{"compound": "(101) surface of α-cristobalite SiO₂ with a single-silanol density of 4.9 nm⁻²", "system": "O atom (in C9H24HfN3O3; bonded to H and O) of the adsorbed product of the step O-Hf(NEtMe)3* + O3 → O-Hf(NEtMe)2(NMeCHMe-OOOH)* (earlier: Hf(NEtMe)4 binds at O-H and loses NEtMe as HNEtMe), adsorbate coverage of 0.61 per nm²", "method": "PBEsol ΔSCF on r²SCAN+rVV10 geometries", "remark": "its lab check passed, but had no case like this; the product may have lower forms; less sure, as electrons probably drifted into a level that the hole pulls down", "O 1s binding energy (referenced to the vacuum level of the adsorbate-free surface, calibrated to one measured line) [eV]": 539.60, "O 1s CLS relative to the substrate component [eV]": 1.65}
{"compound": "OH-terminated amorphous HfO₂ (6.7 OH nm⁻²)", "system": "surface O atom (bonded to 2 Hf, and to C of the adsorbate; 1.8 Å below the adsorbate-free surface's top heavy atom) beside reacted CH2 (turned into CH3 (with H from the slab, on O)), adsorbate coverage of 0.84 per nm²", "method": "r²SCAN ΔSCF on r²SCAN+rVV10 geometries", "remark": "its lab check passed, but had no case like this; one small patch, and a learned potential made the glass; other products may be lower", "O 1s binding energy (referenced to the vacuum level of the adsorbate-free surface, calibrated to one measured line) [eV]": 535.91, "O 1s CLS relative to the substrate component [eV]": 1.56, "initial-state contribution to the O 1s core-level shift relative to the substrate peak [eV]": 0.83, "final-state term of ΔEB(O 1s) relative to the substrate peak [eV]": 0.73}
{"compound": "bare α-Al2O3(0001)", "system": "surface O atom (bonded to 3 Al, and to Mo of the adsorbate; 0.2 Å below the adsorbate-free surface's top heavy atom) beside the adsorbed product of the step MoF6 → MoF5* + F*, coverage 0.73 per nm²", "method": "PBEsol ΔSCF on r²SCAN+rVV10 geometries", "remark": "its lab check passed, but had no case like this; the product may have lower forms; less sure, as electrons probably drifted into a level that the hole pulls down", "O 1s binding energy (referenced to the vacuum level of the adsorbate-free surface, calibrated to one measured line) [eV]": 536.83, "O 1s CLS relative to the substrate component [eV]": 1.36}